Simulation summary

When the band of the O-H stretch of hydrogen-bonded OH bonded to Si (the lower in wavenumber of 2 such; one mode per cell) at the reacting site after the step O-H* + O-Hf(OH)3* → (O)2Hf(OH)2* + H2O (earlier: HfCl4 binds at O-H and loses Cl as HCl, then H2O replaces the grafted group's Cl with OH, releasing HCl (three times)) on amorphous SiO2 surface model (OH coverage = 4.1 nm⁻²) (cell area 1.5 nm²) is calculated with PBEsol (remark: not checked against measurements; one small patch, and a learned potential made the glass; the product may have lower forms), the I_IR per cell (E ⊥ surface) is 340 km/mol.